Computed values

Compound & System & Method & Remark & Result \\
\hline
the aqueous oxidation of the Si-Si bond of SiF-Si across the dimer of a nine-atom cage cut from Si(100) and capped with H (a cluster model of silicon) by H2O2 & 3 further explicit waters, etchant at 1 mol/L, multistep oxidation & LC-ωPBE-D3(BJ)/SMD//B3LYP-D4 & this method missed its lab check; the change with temperature is unreliable & decadic logarithm of the Eyring–Polanyi rate per bond in s⁻¹ at 80 °C with etchant at 1 mol dm⁻³ -4.4 \\
aqueous-phase oxidation of Si(SiH3)F2-SiH3 (a model cluster for silicon) by HO2⁻ at the Si-Si bond & 1 M etchant, +3 explicit H2O, multi-step oxidation & r2SCAN-D4/SMD//B3LYP-D4 & this method missed its lab check; the change with temperature is unreliable & decadic logarithm of the Eyring–Polanyi rate per bond in s⁻¹ at 80 °C with etchant at 1 mol dm⁻³ 8.4 \\
Ge–Cl bond cleavage in Ge(OH)3-Cl by H3PO4 in aqueous solution & with 3 extra explicit water molecules and 1 M etchant, via an associative route & ωB97M-V/C-PCM//B3LYP-D4 & this method missed its lab check; the change with temperature is unreliable & decadic logarithm of the Eyring–Polanyi rate per bond in s⁻¹ at 80 °C with etchant at 1 mol dm⁻³ 7.0; decadic logarithm of the Eyring–Polanyi rate per bond in s⁻¹ at 160 °C with etchant at 1 mol dm⁻³ 6.0 \\
aqueous cleavage of the Si-Si bond of Si(SiH3)(CH3)(OH)-SiH3 (a cluster model of silicon with carbon) by HF & with 3 extra explicit water molecules and 1 M etchant, via an associative route & r2SCAN-D4/SMD//B3LYP-D4 & this method missed its lab check; the change with temperature is unreliable & decadic logarithm of the Eyring–Polanyi rate per bond in s⁻¹ at 80 °C with etchant at 1 mol dm⁻³ -1.4 \\
the aqueous cleavage of the In-P bond of In(OH)2(H2O)-PH2 (a cluster model of InP) by acetic acid & 3 further explicit waters, etchant at 1 mol/L, a path on which the metal first binds the new group & PBE0-D3(BJ)/SMD//B3LYP-D4 & this method missed its lab check; the change with temperature is unreliable; the metal has fewer neighbors than in many solids, so may react far more easily than its film; the metal may hold too few waters; ωB97M-V's barriers on metals are below measured ones & decadic logarithm of the Eyring–Polanyi rate per bond in s⁻¹ at 80 °C with etchant at 1 mol dm⁻³ -0.5 \\
H3PO4-mediated splitting of the Zr–O bond in the Zr(OH)3-OSi(OH)3 cluster model of zirconium silicate in aqueous media & 1 M etchant, 3 more waters treated explicitly, bond from the metal to the incoming group forms first & ωB97M-V/C-PCM//B3LYP-D4 & this method missed its lab check; the change with temperature is unreliable; the metal has fewer neighbors than in many solids, so may react far more easily than its film; the metal may hold too few waters; ωB97M-V's barriers on metals are below measured ones; forms with a further bridge, which can be much lower, were left out & decadic logarithm of the Eyring–Polanyi rate per bond in s⁻¹ at 80 °C with etchant at 1 mol dm⁻³ 4.3; decadic logarithm of the Eyring–Polanyi rate per bond in s⁻¹ at 160 °C with etchant at 1 mol dm⁻³ 5.8 \\
Ga-P bond-breaking step in wet etching of GaP (modeled by the Ga(OH)2(H2O)-PH2 cluster) by liquid water & hydrolysis in pure water, 2 additional explicit water molecules & r2SCAN-D4/SMD//B3LYP-D4 & this method missed its lab check; the change with temperature is unreliable; the metal has fewer neighbors than in many solids, so may react far more easily than its film; the metal may hold too few waters; ωB97M-V's barriers on metals are below measured ones & log10 of the pseudo-first-order Eyring rate constant per bond in s⁻¹ at 80 °C in pure water 4.9; log10 of the pseudo-first-order Eyring rate constant per bond in s⁻¹ at 160 °C in pure water 5.1 \\
aqueous oxidation of the Si-H bond of Si(OSiH3)3-H (a cluster model of silicon's native oxide) by HO2⁻ & 1 M etchant, +3 explicit H2O, multi-step oxidation & PBE0-D3(BJ)/SMD//B3LYP-D4 & this method missed its lab check; the change with temperature is unreliable & decadic logarithm of the Eyring–Polanyi rate per bond in s⁻¹ at 80 °C with etchant at 1 mol dm⁻³ 3.7 \\
aqueous Si–O cleavage of Si(OH)3-OH by the HF/H3O⁺ pair & associative route in 1 M pre-associated etchant with 3 extra explicit solvent waters & ωB97M-V/C-PCM//B3LYP-D4 & this method missed its lab check; the change with temperature is unreliable & log10 of the Eyring rate constant per bond (s⁻¹) at 80 °C and 1 M preassociated etchant 1.4 \\
the aqueous cleavage of the Hf-O bond of Hf(OH)3-OHf(OH)3 (a cluster model of HfO2) by water & 3 further explicit waters, in pure water, hydrolysis & LC-ωPBE-D3(BJ)/SMD//B3LYP-D4 & this method missed its lab check; the change with temperature is unreliable; the metal has fewer neighbors than in many solids, so may react far more easily than its film; the metal may hold too few waters; ωB97M-V's barriers on metals are below measured ones; forms with a further bridge, which can be much lower, were left out & log10 of the pseudo-first-order Eyring rate constant per bond in s⁻¹ at 80 °C in pure water 3.0; log10 of the pseudo-first-order Eyring rate constant per bond in s⁻¹ at 160 °C in pure water 4.7 \\
Si–Cl bond cleavage in Si(OH)3-Cl by HF in aqueous solution & 3 additional explicit water molecules, 1 M etchant, direct pathway without adduct formation & DLPNO-CCSD(T)/CBS//B3LYP-D4 plus ωB97M-V/SMD solvation & this method missed its lab check; the change with temperature is unreliable & decadic logarithm of the Eyring–Polanyi rate per bond in s⁻¹ at 80 °C with etchant at 1 mol dm⁻³ 3.5 \\
the aqueous cleavage of the Si-N bond of Si(NH2)-NH at a corner of the cage Si4(NH)6, whose other corners bear H (a cluster model of silicon nitride) by HF & 3 further explicit waters, etchant at 1 mol/L, direct path with no adduct & r2SCAN-D4/SMD//B3LYP-D4 & this method missed its lab check; the change with temperature is unreliable; ωB97M-V's Si-N barriers are far below those from measured etch rates & decadic logarithm of the Eyring–Polanyi rate per bond in s⁻¹ at 80 °C with etchant at 1 mol dm⁻³ 10.4 \\
the aqueous cleavage of the Si-O bond of Si(OSiH3)2Cl-OSiH3 (a cluster model of SiO2) by HF with H3O⁺ & 3 further explicit waters, etchant at 1 mol/L, its parts already together, associative path & LC-ωPBE-D3(BJ)/SMD//B3LYP-D4 & this method missed its lab check; the change with temperature is unreliable & log10 of the Eyring rate constant per bond (s⁻¹) at 80 °C and 1 M preassociated etchant 0.0 \\
aqueous Ge-Si scission with OH⁻ as the etching species (Ge(OH)3-SiH3 cluster for SiGe) & with 3 extra explicit water molecules and 1 M etchant, via an associative route & ωB97M-V/C-PCM//B3LYP-D4 & this method missed its lab check; the change with temperature is unreliable; ωB97M-V's barriers for Ge and SiGe are far above those from measured etch rates & decadic logarithm of the Eyring–Polanyi rate per bond in s⁻¹ at 80 °C with etchant at 1 mol dm⁻³ 0.7 \\
the aqueous cleavage of the Ge-Si bond of GeH(SiH3)F-SiH3 (a cluster model of SiGe) by OH⁻ & 3 further explicit waters, etchant at 1 mol/L, associative path & ωB97M-V/C-PCM//B3LYP-D4 & this method missed its lab check; the change with temperature is unreliable; rough, as its top isn't a saddle; a lower path may exist; ωB97M-V's barriers for Ge and SiGe are far above those from measured etch rates & decadic logarithm of the Eyring–Polanyi rate per bond in s⁻¹ at 80 °C with etchant at 1 mol dm⁻³ -9.8 \\
aqueous cleavage of the Si-O bond of SiF3-OSO2OH (a cluster model of SiO2 in sulfuric acid) by OH⁻ & with 3 extra explicit water molecules and 1 M etchant, via an associative route & LC-ωPBE-D3(BJ)/SMD//B3LYP-D4 & this method missed its lab check; the change with temperature is unreliable & decadic logarithm of the Eyring–Polanyi rate per bond in s⁻¹ at 80 °C with etchant at 1 mol dm⁻³ 9.2 \\
the aqueous cleavage of the Si-N bond of Si(OH)2F-NHSiH3 (a cluster model of silicon nitride) by OH⁻ & 3 further explicit waters, etchant at 1 mol/L, associative path & DLPNO-CCSD(T)/CBS//B3LYP-D4 plus ωB97M-V/SMD solvation & this method missed its lab check; the change with temperature is unreliable; ωB97M-V's Si-N barriers are far below those from measured etch rates & decadic logarithm of the Eyring–Polanyi rate per bond in s⁻¹ at 80 °C with etchant at 1 mol dm⁻³ 4.6 \\
Ga–P bond cleavage in Ga(OH)2(H2O)-PH2 (a cluster model of GaP) by HCl in aqueous solution & 3 additional explicit water molecules, 1 M preassociated etchant, incoming ligand binds to the metal first & ωB97M-V/C-PCM//B3LYP-D4 & this method missed its lab check; the change with temperature is unreliable; the metal has fewer neighbors than in many solids, so may react far more easily than its film; the metal may hold too few waters; ωB97M-V's barriers on metals are below measured ones & log10 of the Eyring rate constant per bond (s⁻¹) at 80 °C and 1 M preassociated etchant 1.9 \\
aqueous cleavage of the Si-O bond of Si(OH)-O at a corner of the cage Si4O6, whose other corners bear H (a cluster model of SiO2) by F⁻ & with 3 extra explicit water molecules and 1 M etchant, via an associative route & PBE0-D3(BJ)/SMD//B3LYP-D4 & this method missed its lab check; the change with temperature is unreliable & decadic logarithm of the Eyring–Polanyi rate per bond in s⁻¹ at 80 °C with etchant at 1 mol dm⁻³ 5.5 \\
Si–Si bond cleavage in the silicon cluster model Si(SiH3)2(OH)-SiH3 by HF2⁻ in the presence of NH4⁺ in aqueous solution & associative route in 1 M pre-associated etchant with 3 extra explicit solvent waters & LC-ωPBE-D3(BJ)/SMD//B3LYP-D4 & this method missed its lab check; the change with temperature is unreliable & log10 of the Eyring rate constant per bond (s⁻¹) at 80 °C and 1 M preassociated etchant -4.1 \\
the aqueous cleavage of the As-O bond of As(OH)2-OAs(OH)2 (a cluster model of the native oxide of a III-V compound of As) by H2O2 (keeping its O-O bond) & 3 further explicit waters, etchant at 1 mol/L, direct path with no adduct & LC-ωPBE-D3(BJ)/SMD//B3LYP-D4 & this method missed its lab check; the change with temperature is unreliable; a lower path may exist & decadic logarithm of the Eyring–Polanyi rate per bond in s⁻¹ at 80 °C with etchant at 1 mol dm⁻³ -1.9 \\
reaction Si(OH)3-OSn(OH)3 + HF + H3O⁺ (aqueous Si–O cleavage, Sn silicate cluster model) & associative route in 1 M pre-associated etchant with 3 extra explicit solvent waters & ωB97M-V/C-PCM//B3LYP-D4 & this method missed its lab check; the change with temperature is unreliable; the metal has fewer neighbors than in many solids, so may react far more easily than its film; the metal may hold too few waters; forms with a further bridge, which can be much lower, were left out & log10 of the Eyring rate constant per bond (s⁻¹) at 80 °C and 1 M preassociated etchant 4.7 \\
Si–C bond-breaking reaction of Si(OH)2F-CH2SiH3 (a cluster modeling SiC or SiCO) with F⁻ in water & with 3 extra explicit water molecules and 1 M etchant, via an associative route & r2SCAN-D4/SMD//B3LYP-D4 & this method missed its lab check; the change with temperature is unreliable & decadic logarithm of the Eyring–Polanyi rate per bond in s⁻¹ at 80 °C with etchant at 1 mol dm⁻³ -8.2 \\
H3O⁺-assisted cleavage of the Ge–O bond by HF in water for the GeCl3-OGeH3 cluster model of GeO2 & associative route in 1 M pre-associated etchant with 3 extra explicit solvent waters & PBE0-D3(BJ)/SMD//B3LYP-D4 & this method missed its lab check; the change with temperature is unreliable & log10 of the Eyring rate constant per bond (s⁻¹) at 80 °C and 1 M preassociated etchant 3.2 \\